Computed values

Crystal & Symmetry & Method & Remark & Result & measured \\
\hline
Cs2LiNiI6 & P-3m1 & r2SCAN+U+rVV10 & - & largest magnetic moment from the spin density integrated over an atomic sphere 1.44 Bohr magnetons & - \\
monoclinic In5AgTe8 & C2 & r2SCAN+rVV10 & - & rigidity modulus 14.4 GPa; elastic modulus 37.1 GPa; Poisson's ratio (μ) 0.28; density 5.78 g/cm³; bulk modulus B 28.6 GPa; universal elastic anisotropy (AU) 0.98 & - \\
rhombohedral WTa3Zr2 & R-3m & r2SCAN meta-GGA & metallic, and in good metals electrons carry most of the heat & electronic thermal conductivity LσT at 300 K (Wiedemann–Franz) 12 W/(m K); K/μ 3.80; longitudinal wave speed cL 4.25 km s⁻¹; shear wave velocity 1.88 km s⁻¹; average sound velocity 2.12 km s⁻¹; Debye temperature (ΘD) 233 K; κ_min 0.61 W/(m K) & - \\
cadmium dolomite (MgCdC2O6) & - & r2SCAN meta-GGA & - & effective hole mass parallel to the ab plane 2.5 m_0 & - \\
tetragonal In2Zn2Y & I4/mmm & r2SCAN meta-GGA & - & ρλ product along the least favorable axis 32.4 ×10⁻¹⁶ Ω m² & - \\
RhIr2Si2 & P-3m1 & r2SCAN meta-GGA & - & average interband ε₂ between 800 and 2500 nm 18 & - \\
tetragonal InRuSc2 & P4/mmm & r2SCAN meta-GGA & - & heat of formation -0.66 eV atom⁻¹ & - \\
tetragonal Zn4KAs2P & P4/mmm & r2SCAN meta-GGA & - & Zn quadrupolar coupling constant CQ (absolute value) 14.4 MHz; Zn NQR frequency ν_NQR (highest line) 4.11 MHz; Vzz(As) 0.156 ×10²¹ V/m²; asymmetry parameter η of the As EFG tensor 0.00; As quadrupolar coupling constant CQ (absolute value) 1.17 MHz; As NQR frequency ν_NQR (highest line) 0.587 MHz & - \\
triclinic MgCu2Si4O12 & P-1 & r2SCAN meta-GGA & - & heat of formation -2.34 eV atom⁻¹ & - \\
K2ZrBr2Cl4 & C2/m & r2SCAN meta-GGA & - & r²SCAN energy gap without spin-orbit interaction 3.69 eV & - \\
triclinic BaLa2TeO8 & P-1 & r2SCAN meta-GGA & - & me* 0.73 m_0 & - \\
BaInNpBr6 & P-31c & r2SCAN+U & - & calculated direct band gap 2.77 eV; calculated SOC-corrected band gap 2.69 eV & - \\
monoclinic UK2O2Se2 & C2/m & r2SCAN meta-GGA & - & effective mass of electrons along the crystallographic b axis 3.5 m_0 & - \\
hexagonal Ga3Pd2La & P6/mmm & r2SCAN meta-GGA & - & calculated Eg 0.00 eV & - \\
cubic Pd3ErS4 & Pm-3n & r2SCAN meta-GGA & - & rigidity modulus 27.0 GPa; elastic modulus 75.4 GPa; Poisson's ratio (μ) 0.39; density 6.94 g/cm³; bulk modulus B 118 GPa; universal elastic anisotropy (AU) 0.79 & - \\
orthorhombic PdY2Ge3 & Fmmm & r2SCAN meta-GGA & - & Vzz(Pd) 3.77 ×10²¹ V/m²; asymmetry parameter η of the Pd EFG tensor 0.13; Pd quadrupolar coupling constant CQ (absolute value) 60.1 MHz; Pd NQR frequency ν_NQR (highest line) 18.0 MHz & - \\
monoclinic C5H3NOS & P21/c & r2SCAN+rVV10 & - & C11 15.6 GPa; C12 4.9 GPa; C13 8.8 GPa; C22 63.3 GPa; C23 4.9 GPa; C33 15.0 GPa & - \\
monoclinic C10H14CoN8O2 & C2/m & r2SCAN+rVV10 & - & density 1.60 g/cm³ & - \\
rhombohedral CoFe3Sb2P6O24 & R3 & r2SCAN+U shifted to the HSE06 gap & - & no(589 nm) 1.90; refractive index along the c axis at 589 nm 1.91 & - \\
orthorhombic MgGdRbTe3 & Cmcm & r2SCAN+rVV10 shifted to the HSE06 gap & - & calculated onset–gap separation (E_onset − E_gap) 0.25 eV; lowest photon energy with direct absorption coefficient α_dir ≥ 10 μm⁻¹ 2.86 eV; direct absorption coefficient at 589 nm 0.00 per μm; maximum theoretical PV efficiency for a 0.5-micrometer-thick absorber (direct absorption only) 9.5 % & - \\
Sr3Cr2TiO9 & C2 & r2SCAN+U & - & shortest Cr–O distance 1.87 Å; shortest Ti–O distance 1.92 Å; shortest Sr–O distance 2.69 Å & - \\
LaNiIrAs2 & P4/nmm & r2SCAN meta-GGA & - & La-5d N(EF) per eV per La atom 0.40; La-4f N(EF) per eV per La atom 0.11; Ni-3d N(EF) per eV per Ni atom 0.70; Ir-5d N(EF) per eV per Ir atom 0.36; As-4s N(EF) per eV per As atom 0.037; As-4p N(EF) per eV per As atom 0.28 & - \\
orthorhombic Sc4BiSe3 & Pmmm & r2SCAN meta-GGA & - & total DOS at the Fermi energy calculated with SOC 0.60 per eV per atom & - \\
orthorhombic Pd4Ca3Si4 & Immm & r2SCAN meta-GGA & - & mean net atomic charge of Ca from Bader analysis 1.44 e; mean net atomic charge of Pd from Bader analysis -1.03 e; mean net atomic charge of Si from Bader analysis -0.04 e & - \\
tetragonal Sn4Cu3MgCa2 & P-4m2 & r2SCAN meta-GGA & - & rigidity modulus 25.2 GPa; elastic modulus 66.9 GPa; Poisson's ratio (μ) 0.32; density 5.80 g/cm³; bulk modulus B 62.8 GPa; universal elastic anisotropy (AU) 0.41 & - \\
C11H11N3S2 & P-1 & r2SCAN+rVV10 & - & B0 13 GPa & - \\
orthorhombic Sb2O5 & Pbam & HSE06 hybrid DFT & - & calculated Eg 1.15 eV & Sb2O5 (phase not stated): band gap 3.0 eV (anodic passive film on the metal) \\
monoclinic MoTiAs4 & Cm & r2SCAN meta-GGA & - & Vzz(Ti) -2.33 ×10²¹ V/m²; asymmetry parameter η of the Ti EFG tensor 0.01; Ti quadrupolar coupling constant CQ (absolute value) 13.9 MHz; Ti NQR frequency ν_NQR (highest line) 2.98 MHz; Vzz(Mo) -6.42 ×10²¹ V/m²; asymmetry parameter η of the Mo EFG tensor 0.90 & - \\
tetragonal AgCu4La5 & P4/mmm & r2SCAN meta-GGA & - & mean La Bader volume 24.2 Å^3; mean Cu Bader volume 24.6 Å^3; mean Ag Bader volume 29.4 Å^3 & - \\
monoclinic AlTlBr4 & P2/c & r2SCAN shifted to the HSE06 gap + spin-orbit coupling & - & lowest photon energy with direct absorption coefficient α_dir ≥ 1 μm⁻¹ 4.64 eV; calculated onset–gap separation (E_onset − E_gap) 0.07 eV; lowest photon energy with direct absorption coefficient α_dir ≥ 10 μm⁻¹ 4.86 eV; direct absorption coefficient at 589 nm 0.00 per μm; maximum theoretical PV efficiency for a 0.5-micrometer-thick absorber (direct absorption only) 0.0 % & - \\
tetragonal PtIrRh2 & P4/mmm & r2SCAN meta-GGA & - & mean Rh Bader volume 13.2 Å^3; mean Ir Bader volume 14.6 Å^3; mean Pt Bader volume 15.9 Å^3 & - \\
orthorhombic In2CoLa & Cmcm & r2SCAN meta-GGA & - & La-5d N(EF) per eV per La atom 0.37; La-4f N(EF) per eV per La atom 0.040; Co-3d N(EF) per eV per Co atom 0.44; In-5s N(EF) per eV per In atom 0.050; In-5p N(EF) per eV per In atom 0.19 & - \\